DFT results

Within r2SCAN on HSE06 geometries, Ir on Si's site in zinc-blende SiGe [F-43m] (an ordered alloy, charge 0, spin 1/2, about C3v symmetry, nucleus: Si with 4 Ge at 2.40 Å, 6.9 Å from the atom with the most spin, mean of 3 alike) is found to have a Voronoi spin population of the atom of 0.003 electrons.
La on Zr's site next to Si on Zr's site in monoclinic ZrO2 [P21/c] (charge 0, spin 1/2, about C1 symmetry, nucleus: Si with 4 O at 1.63 to 1.69 Å, part of the defect, 3.07 Å from the atom with the most spin) was studied in HSE06 (remark: a lower, rearranged state exists), where its Voronoi spin population of the atom equals -0.002 electrons, its atomic s spin population ρs (PAW sphere) equals -0.001 electrons, its PAW-sphere p spin population of the atom equals -0.002 electrons and its d contribution to the site's PAW-sphere spin magnetisation equals 0.001 electrons.
Within r2SCAN on HSE06 geometries, the Sn–Pt complex (Sn_Si–Pt_Si) in diamond cubic Si (charge -1, spin 1/2, about C1 symmetry, nucleus: Si with 1 Pt at 2.31 Å and 3 Si at 2.32 to 2.38 Å, 2.31 Å from the atom with the most spin) (remark: sensitive to the k-mesh) is found to have a Voronoi spin population of the atom of 0.138 electrons.
The H–Y complex (H_i–Y_Hf) in monoclinic HfO2 (charge +1, spin 1/2, about C1 symmetry, nucleus: Hf with 7 O at 2.04 to 2.23 Å, 2.14 Å from the atom with the most spin) was studied in r2SCAN on HSE06 geometries, where its Voronoi spin population of the atom equals -0.015 electrons.
The Zn–Ga complex (Zn_Ga–Ga_As) in ZB GaAs (charge 0, spin 1/2, about Cs symmetry, nucleus: Ga with 3 Ga at 2.40 to 2.50 Å, part of the defect and with the most spin) was studied in DD-PBE0 on HSE06 geometries (remark: probably depends on the cell's size), where its Voronoi spin population of the atom equals 0.197 electrons.
Within DD-PBE0 on HSE06 geometries, Be on Al's site next to a vacancy of N in wurtzite AlN [P63mc] (charge -1, spin 1/2, about Cs symmetry, nucleus: Al with 4 N at 1.86 to 1.91 Å, 5.86 Å from the atom with the most spin, mean of 2 alike) is found to have a Voronoi spin population of the atom of 0.009 electrons.
Within HSE06, Re substituting for Ti (Re_Ti) in tetragonal SrTiO3 (charge 0, spin 3/2, about C4h symmetry, nucleus: Re with 6 O at 1.99 Å, part of the defect and with the most spin) (remark: some of the distortion may be the host's own) is found to have a Voronoi spin population of the atom of 1.957 electrons, an atomic s spin population ρs (PAW sphere) of 0.019 electrons, a PAW-sphere p spin population of the atom of 0.018 electrons and a d contribution to the site's PAW-sphere spin magnetisation of 2.035 electrons.
Within r2SCAN on HSE06 geometries, Li on Ga's site next to interstitial H in β-Ga2O3 [C2/m] (charge 0, spin 1/2, on the Ga site with 4 O at a mean 1.84 Å, about C1 symmetry, nucleus: Ga with 4 O at 1.83 to 1.86 Å, 3.28 Å from the atom with the most spin) is found to have a Voronoi spin population of the atom of -0.002 electrons.
The S–Be complex (S_C–Be_Si) in 4H-SiC (4H polytype, charge +1, spin 1/2, on the hexagonal site of Si and the quasi-cubic site of C, about C1 symmetry, nucleus: Si with 4 C at 1.87 to 1.89 Å, 1.87 Å from the atom with the most spin, the lower in isotropic coupling's size of 2 such) was studied in DD-PBE0 on HSE06 geometries, where its Voronoi spin population of the atom equals 0.003 electrons.
Cd substituting for Si (Cd_Si) in low quartz (SiO2) (charge +2, spin 2, about C2 symmetry, nucleus: Cd with 4 O at 2.12 to 2.13 Å, part of the defect, 2.12 Å from the atom with the most spin) was studied in DD-PBE0 on HSE06 geometries (remark: a lower, rearranged state exists; the ground state is unsure), where its Voronoi spin population of the atom equals 0.003 electrons.
Within r2SCAN on HSE06 geometries, Ag on Zn's site next to Li on Zn's site in wurtzite ZnO [P63mc] (charge 0, spin 1, about Cs symmetry, nucleus: Ag with 4 O at 2.10 to 2.12 Å, part of the defect and with the most spin) is found to have a Voronoi spin population of the atom of 0.534 electrons.
The La–La complex (La_Zr–La_Hf) in ordered Hf0.5Zr0.5O2 [Pc] (polar orthorhombic phase, Hf and Zr in alternate (001) planes, charge -1, spin 1/2, about C1 symmetry, nucleus: Hf with 7 O at 2.11 to 2.15 Å, 2.14 Å from the atom with the most spin) was studied in DD-PBE0 on HSE06 geometries (remark: this charge is never the stable one; the defect's images may have set the spin's place), where its Voronoi spin population of the atom equals -0.007 electrons.
Zn at an interstitial site (Zn_i) in diamond-cubic Ge [Fd-3m] (at the measured lattice, charge +1, spin 1/2, about Td symmetry, nucleus: Ge with 4 Ge at 2.44 to 2.45 Å, 8.5 Å from the atom with the most spin, mean of 12 alike) was studied in r2SCAN on HSE06 geometries (remark: probably depends on the cell's size), where its Voronoi spin population of the atom equals 0.003 electrons.
Re substituting for Si (Re_Si) in β-Si3N4 (charge +1, spin 1, about Cs symmetry, nucleus: Si with 4 N at 1.71 to 1.75 Å, 3.15 Å from the atom with the most spin) was studied in DD-PBE0 on HSE06 geometries, where its Voronoi spin population of the atom equals 0.009 electrons.
F on O's site next to a vacancy of O in hexagonal La2O3 [P-3m1] (charge -1, spin 1, on the O site with 6 La at a mean 2.73 Å and the O site with 4 La at a mean 2.39 Å, about Cs symmetry, nucleus: La with 6 O at 2.31 to 2.75 Å and 1 F at 2.93 Å, 3.71 Å from the atom with the most spin) was studied in HSE06, where its Voronoi spin population of the atom equals 0.133 electrons, its atomic s spin population ρs (PAW sphere) equals 0.004 electrons, its PAW-sphere p spin population of the atom equals 0.009 electrons, its d contribution to the site's PAW-sphere spin magnetisation equals 0.033 electrons and its atomic f spin population ρf (PAW sphere) equals 0.013 electrons.
Within DD-PBE0 on HSE06 geometries, La substituting for Hf (La_Hf) in HfSiO4 [I41/amd] (charge 0, spin 1/2, about C1 symmetry, nucleus: Si with 4 O at 1.61 to 1.66 Å, 2.85 Å from the atom with the most spin) (remark: the defect's images may have set the spin's place) is found to have a Voronoi spin population of the atom of -0.004 electrons.